| formula | symmetry | system | theory | remark | result |
|---|---|---|---|---|---|
| hydroxylated anatase TiO₂(001) surface (4.7 terminal OH/nm²) | - | C atom (in C4H8O; bonded to H, O and C, and to O of the surface) of reacted butanal (turned into C4H9O2 (with OH from the slab, on Ti)), 0.78 nm⁻² coverage | r2SCAN on r2SCAN+rVV10 geometries | the real surface's full reconstruction is left out; other products may be lower | ground-state Bader charge of C 1.02 e; net Bader charge of the core-ionized carbon atom, core-hole charge included -0.05 e; change in adsorbate Bader electron population from the ground state to the core-hole state (overestimates electron transfer) 0.69 |
| 4H-SiC | - | tungsten interstitial, 4H polytype, charge state +4 | DFT (r2SCAN) | - | Bader atomic charge at a single C site (distance to defect centre: 2.7 Å) -2.64 e; Bader atomic charge at a single Si site (distance to defect centre: 2.8 Å) 2.74 e; Bader atomic charge at a single C site (distance to defect centre: 3.5 Å) -2.72 e; Bader atomic charge at a single Si site (distance to defect centre: 3.6 Å) 2.73 e; Bader atomic charge at a single C site (distance to defect centre: 3.6 Å) -2.72 e |
| bare MgO(100) | - | C atom (bonded to 3 H and C; one of 6 alike) of intact adsorbed W(NtBu)2(NMe2)2, coverage 0.57 per nm² | r2SCAN on r2SCAN+rVV10 geometries | - | ground-state Bader charge of C 0.07 e; net Bader charge of the core-ionized carbon atom, core-hole charge included -1.13 e; change in adsorbate Bader electron population from the ground state to the core-hole state (overestimates electron transfer) 0.12; CLS_max − CLS_min for C 1s over like atoms (initial state) 0.19 eV |
| (101) surface of α-cristobalite SiO₂ with a single-silanol density of 4.9 nm⁻² | - | C atom (in C5H14OSbSeSi; bonded to 3 H and C) of the adsorbed product of the step O-Sb(OEt)2* + Se(SiMe3)2 → O-Sb(OEt)(Se(SiMe3))* + SiMe3(OEt) (earlier: Sb(OEt)3 binds at O-H and loses OEt as EtOH), 0.61 nm⁻² coverage | r2SCAN on r2SCAN+rVV10 geometries | the product may have lower forms; less sure, as electrons probably drifted into a level that the hole pulls down | net Bader charge of the core-ionized carbon atom, core-hole charge included -1.12 e; change in adsorbate Bader electron population from the ground state to the core-hole state (overestimates electron transfer) 0.06 |
| trigonal V₂N | No. 162 | carbon interstitial, another low-energy site, C takes the site of one N and kicks it out, C with 6 V neighbors and 0.01 Å from the nearest ideal N site, host N off-lattice | DFT (r2SCAN) | - | q_Bader(C) -1.89 e; C Bader volume 10.6 Å³ |
| β-Si₃N₄ (0001) with surface densities of 6.0 nm⁻² for NH₂ and 6.0 nm⁻² for NH | - | C atom (in a molecule with no bond to the surface; bonded to 2 H, N and C; one of 4 alike) of intact adsorbed SiH2(NEt2)2, 0.67 nm⁻² coverage | r2SCAN on r2SCAN+rVV10 geometries | - | ground-state Bader charge of C 0.41 e; net Bader charge of the core-ionized carbon atom, core-hole charge included -0.74 e; change in adsorbate Bader electron population from the ground state to the core-hole state (overestimates electron transfer) 0.06; CLS_max − CLS_min for C 1s over like atoms (initial state) 0.18 eV |
| clean W(110) surface | - | C atom (in CH3N; bonded to 3 H and N) of the adsorbed product of the step NMe2* → NMe* + CH3* (earlier: NMe2 is adsorbed alone), 0.88 nm⁻² coverage | r2SCAN on r2SCAN+rVV10 geometries | the product may have lower forms | ground-state Bader charge of C 0.29 e; net Bader charge of the core-ionized carbon atom, core-hole charge included -0.76 e; change in adsorbate Bader electron population from the ground state to the core-hole state (overestimates electron transfer) 0.53 |
| clean Rh(111) surface | - | C atom (bonded to N and 3 C) of intact adsorbed tBuNH2, 1.01 nm⁻² coverage | r2SCAN on r2SCAN+rVV10 geometries | - | ground-state Bader charge of C 0.35 e |
| OH/H-terminated GaAs(110) (one OH on each top-layer Ga, one H on each top-layer As) | - | C atom (in C2H6In; bonded to 3 H and In; one of 2 alike) of the adsorbed product of the step O-H* + InMe3 → O-InMe2* + CH4, 0.74 nm⁻² coverage | r2SCAN on r2SCAN+rVV10 geometries | the surface is metastable, as it has a lower form; the product may have lower forms | ground-state Bader charge of C -0.41 e; net Bader charge of the core-ionized carbon atom, core-hole charge included -1.19 e; change in adsorbate Bader electron population from the ground state to the core-hole state (overestimates electron transfer) 0.15 |
| (0001) face of wurtzite-structure ZnO after hydroxylation, carrying 5.6 OH bridges per nm² | - | C atom (in C4H10Ga; bonded to 3 H and C; one of 2 alike) of reacted GaEt3 (split into C4H10Ga (on O) and C2H5 (on Zn)), 0.92 nm⁻² coverage | r2SCAN on r2SCAN+rVV10 geometries | the slab has an unscreened polarization field; other products may be lower | ground-state Bader charge of C -0.02 e; net Bader charge of the core-ionized carbon atom, core-hole charge included -1.09 e; change in adsorbate Bader electron population from the ground state to the core-hole state (overestimates electron transfer) 0.18; CLS_max − CLS_min for C 1s over like atoms (initial state) 0.32 eV |
| bare Cu(111) | - | C atom (bonded to N and 3 C) of intact adsorbed tBuNHNH2, coverage 1.14 per nm² | r2SCAN on r2SCAN+rVV10 geometries | the hole is probably overscreened in this small cell | net Bader charge of the core-ionized carbon atom, core-hole charge included -0.73 e; change in adsorbate Bader electron population from the ground state to the core-hole state (overestimates electron transfer) 0.41 |
| clean Ti(0001) surface | - | C atom (in C5HF4O2; bonded to 2 C and O) of reacted hexafluoroacetylacetone (enol) (split into C5HF4O2 (on Ti), 2 × F (on Ti) and H (on Ti)), 0.84 nm⁻² coverage | r2SCAN on r2SCAN+rVV10 geometries | other products may be lower | ground-state Bader charge of C 0.67 e; net Bader charge of the core-ionized carbon atom, core-hole charge included -0.67 e; change in adsorbate Bader electron population from the ground state to the core-hole state (overestimates electron transfer) 0.64 |
| bare θ-TaN(0001), ending in Ta | - | C atom (in C2H5; bonded to 3 H and C, and to Ta of the surface) of reacted EtSH (split into C2H5 (on Ta), S (on Ta) and H (on Ta)), 1.12 nm⁻² coverage | r2SCAN on r2SCAN+rVV10 geometries | the surface is metastable, as it has a lower form; other products may be lower | ground-state Bader charge of C -0.06 e; net Bader charge of the core-ionized carbon atom, core-hole charge included -1.11 e; change in adsorbate Bader electron population from the ground state to the core-hole state (overestimates electron transfer) 0.62 |
| clean TiN(100) slab | - | C atom (bonded to 2 H, O and C; one of 4 alike) of intact adsorbed Si(OEt)4, 0.86 nm⁻² coverage | r2SCAN on r2SCAN+rVV10 geometries | the hole is probably overscreened in this small cell | net Bader charge of the core-ionized carbon atom, core-hole charge included -0.57 e; change in adsorbate Bader electron population from the ground state to the core-hole state (overestimates electron transfer) 0.53 |
| bare α-Al2O3(1-102) | - | C atom (bonded to H and 2 C; one of 3 alike) of intact adsorbed pyridine, coverage 0.82 per nm² | r2SCAN on r2SCAN+rVV10 geometries | - | ground-state Bader charge of C -0.03 e; net Bader charge of the core-ionized carbon atom, core-hole charge included -1.25 e; change in adsorbate Bader electron population from the ground state to the core-hole state (overestimates electron transfer) 0.12; CLS_max − CLS_min for C 1s over like atoms (initial state) 0.33 eV |
| amorphous HfO2 with 6.7 OH per nm² | - | C atom (in a molecule with no bond to the surface; bonded to O and Mo; one of 6 alike) of intact adsorbed Mo(CO)6, coverage 0.84 per nm² | r2SCAN on r2SCAN+rVV10 geometries | one small patch, and a learned potential made the glass; less sure, as electrons probably drifted into a level that the hole pulls down | net Bader charge of the core-ionized carbon atom, core-hole charge included 0.41 e; change in adsorbate Bader electron population from the ground state to the core-hole state (overestimates electron transfer) 0.06 |
| am-InGaZnO₄ with a surface OH concentration of 6.9 per nm² | - | C atom (in C4H13N2OSn; bonded to 3 H and N; C-N 1.46 Å; one of 2 alike) of the adsorbed product of the step O-Sn(NMe2)3* + H2O → O-Sn(NMe2)2(OH)* + HNMe2 (earlier: Sn(NMe2)4 binds at O-H and loses NMe2 as HNMe2), 0.86 nm⁻² coverage | r2SCAN on r2SCAN+rVV10 geometries | one small patch, and a learned potential made the glass; the surface is metastable, as it has a lower form; the product may have lower forms | ground-state Bader charge of C 0.32 e; net Bader charge of the core-ionized carbon atom, core-hole charge included -0.76 e; change in adsorbate Bader electron population from the ground state to the core-hole state (overestimates electron transfer) 0.16; CLS_max − CLS_min for C 1s over like atoms (initial state) 0.11 eV |
| bare Si(111) reconstructed 2×2 with adatoms and rest atoms | - | C atom (bonded to 2 H, O and C) of intact adsorbed EtOH, 0.65 nm⁻² coverage | r2SCAN on r2SCAN+rVV10 geometries | the real surface's full reconstruction is left out; less sure, as electrons probably drifted into a level that the hole pulls down | net Bader charge of the core-ionized carbon atom, core-hole charge included -0.66 e; change in adsorbate Bader electron population from the ground state to the core-hole state (overestimates electron transfer) 0.27 |
| clean In₀.₅Ga₀.₅As(110) slab | - | C atom (bonded to H and 2 C; one of 3 alike) of intact adsorbed pyridine, 0.69 nm⁻² coverage | r2SCAN on r2SCAN+rVV10 geometries | the alloy is an ordered stand-in | ground-state Bader charge of C 0.02 e; CLS_max − CLS_min for C 1s over like atoms (initial state) 0.27 eV |
| bixbyite In2O3 | Ia-3 | C on O's site next to W on In's site, charge +1, on the In site with 6 O at 2.13 to 2.23 Å, atom: C with 1 W at 1.82 Å and 3 In at 2.27 to 2.35 Å, part of the defect | DFT (r2SCAN) | - | ground-state Bader charge of C -1.31 e |
| hydroxyl-terminated beta-Ga₂O₃ (010) surface carrying 5.8 OH/nm² at terminal sites and 5.8 OH/nm² at bridging sites | - | C atom (in C2F3O2; bonded to 2 O and C) of the adsorbed product of the step OH* + CF3COOH → O2CCF3* + H2O, 0.73 nm⁻² coverage | r2SCAN on r2SCAN+rVV10 geometries | the product may have lower forms | ground-state Bader charge of C 1.71 e |
| bare Ir(111) | - | C atom (in C8H20N2Si; bonded to N and 3 C; C-N 1.51 Å, C-C 1.52 to 1.53 Å) of reacted SiH2(NHtBu)2 (split into C8H20N2Si (on Ir) and 2 × H (on Ir)), coverage 0.63 per nm² | r2SCAN on r2SCAN+rVV10 geometries | other products may be lower | ground-state Bader charge of C 0.35 e; net Bader charge of the core-ionized carbon atom, core-hole charge included -0.71 e; change in adsorbate Bader electron population from the ground state to the core-hole state (overestimates electron transfer) 0.54 |
| clean Cu₂O(111) slab | - | C atom (in C4H10Ga; bonded to 2 H, C and Ga; one of 2 alike) of reacted GaEt3 (split into C4H10Ga (on O) and C2H5CuO (with CuO from the slab, with no bond to the surface)), 0.81 nm⁻² coverage | r2SCAN on r2SCAN+rVV10 geometries | another termination may be more stable; the surface is metastable, as it has a lower form; includes a rearrangement of the slab; other products may be lower | ground-state Bader charge of C -0.36 e; net Bader charge of the core-ionized carbon atom, core-hole charge included -1.18 e; change in adsorbate Bader electron population from the ground state to the core-hole state (overestimates electron transfer) 0.15 |
| InP | - | phosphorus vacancy neighboring a carbon dopant on a phosphorus site, charge +2, atom: C with 4 In at 2.17 to 2.27 Å, part of the defect | DFT (r2SCAN) | - | ground-state Bader charge of C -1.14 e |